crystal	symmetry	system	functional	WF [eV]
Li2Zr3N4	R-3m	(0001) surface	r²SCAN	2.43